Mn5Na3Ge6O20 (space group #2) / r2SCAN+U / elastic shear modulus 46 GPa / Young's modulus of elasticity 120 GPa
Al16Rh7Sc6 (space group #225) / r2SCAN+rVV10 / elastic shear modulus 73 GPa / Young's modulus of elasticity 188 GPa
TaTiN (space group #129) / r²SCAN / elastic shear modulus 100 GPa / Young's modulus of elasticity 265 GPa
CrHf24Si15 (space group #44) / r²SCAN / elastic shear modulus 102 GPa / Young's modulus of elasticity 248 GPa
MnCrSb2 (space group #164) / r²SCAN / elastic shear modulus 37 GPa / Young's modulus of elasticity 93 GPa
MoScGe (space group #62) / r²SCAN / elastic shear modulus 85 GPa / Young's modulus of elasticity 212 GPa
OsAsSe (space group #14) / r²SCAN / elastic shear modulus 108 GPa / Young's modulus of elasticity 264 GPa
Nb3Ga (space group P42/n) / r2SCAN+rVV10 / elastic shear modulus 54 GPa / Young's modulus of elasticity 147 GPa
BiSiTe3 (space group P-31m) / r2SCAN+rVV10 / elastic shear modulus 13 GPa / Young's modulus of elasticity 32 GPa
Cr3Al2CuS8 (space group #160) / r²SCAN / elastic shear modulus 50 GPa / Young's modulus of elasticity 128 GPa
Al16Os7Hf6 (space group #225) / GGA-PBEsol / elastic shear modulus 74 GPa / Young's modulus of elasticity 194 GPa
Ti7Cr8ScF48 (space group #2) / r2SCAN+U / elastic shear modulus 30 GPa / Young's modulus of elasticity 67 GPa
P4S5 (space group P21) / r²SCAN / elastic shear modulus 4 GPa / Young's modulus of elasticity 10 GPa
NbMo2O8 (space group P-3m1) / r²SCAN / elastic shear modulus 14 GPa / Young's modulus of elasticity 36 GPa
La4Sb3Cl (space group #139) / r2SCAN+rVV10 / elastic shear modulus 31 GPa / Young's modulus of elasticity 79 GPa
Fe4TaHf (space group #164) / r²SCAN / elastic shear modulus 96 GPa / Young's modulus of elasticity 242 GPa
AlNbNi2 (space group #225) / r²SCAN / elastic shear modulus 61 GPa / Young's modulus of elasticity 167 GPa
CdSmCsTe3 (space group #63) / r2SCAN+rVV10 / elastic shear modulus 14 GPa / Young's modulus of elasticity 34 GPa
CoMn2 (space group #139) / r²SCAN / elastic shear modulus 92 GPa / Young's modulus of elasticity 221 GPa
MgTbSb (space group #129) / r2SCAN+rVV10 / elastic shear modulus 32 GPa / Young's modulus of elasticity 78 GPa
GaInAg2O4 (space group #12) / r²SCAN / elastic shear modulus 39 GPa / Young's modulus of elasticity 106 GPa
CdHg3Te4 (space group #215) / r²SCAN / elastic shear modulus 14 GPa / Young's modulus of elasticity 37 GPa
ScIr2Ga7 (space group I4/mmm) / r²SCAN / elastic shear modulus 44 GPa / Young's modulus of elasticity 118 GPa
LiLa2ReO6 (space group P21/c) / r2SCAN+rVV10 / elastic shear modulus 52 GPa / Young's modulus of elasticity 136 GPa